Simulation summary

Si(111), with one H on each top Si atom, etch step (*Si)SiH2(OH) + HCl(g) → *SiH + SiH2Cl(OH)(g) (HCl breaking the last Si-Si back bond), 1.15 nm² cell by transition-state theory on HSE06-D3(BJ)//r2SCAN+rVV10 with a ωB97M-V cluster correction (remark: r2SCAN+rVV10 missed its lab check on barriers) → log10 of the forward rate per vacant site (s⁻¹) from the gas at a reactant partial pressure of 1 Torr and 25 °C -19.8, log10 of the forward rate per vacant site (s⁻¹) from the gas at a reactant partial pressure of 1 Torr and 250 °C -10.4, log10 of the forward rate per vacant site (s⁻¹) from the gas at a reactant partial pressure of 1 Torr and 600 °C -5.3, log10 of the rate constant in s⁻¹ for reaction from the adsorbed state at 25 °C -14.7, log10 of the rate constant in s⁻¹ for reaction from the adsorbed state at 250 °C -3.4, log10 of the rate constant in s⁻¹ for reaction from the adsorbed state at 600 °C 2.6
α-cristobalite SiO2(101) with a single-silanol surface concentration of 4.9 × 10¹⁴ cm⁻², reaction O-H* + SiHCl3 → O-SiCl3* + H2 (first ligand exchange), 1.63 nm² cell by transition-state theory on r2SCAN+rVV10 (remark: this method missed its lab check on barriers) → log10 of the gas-surface reaction rate per available site (s⁻¹) at a reactant partial pressure of 1 Torr and 100 °C -12.7, log10 of the gas-surface reaction rate per available site (s⁻¹) at a reactant partial pressure of 1 Torr and 200 °C -9.8, log10 of the gas-surface reaction rate per available site (s⁻¹) at a reactant partial pressure of 1 Torr and 300 °C -8.0, log10 of the gas-surface reaction rate per available site (s⁻¹) at a reactant partial pressure of 1 Torr and 400 °C -6.7, log10 of the rate constant (s⁻¹) for reaction from the adsorbed state at 100 °C -6.5, log10 of the rate constant (s⁻¹) for reaction from the adsorbed state at 200 °C -2.7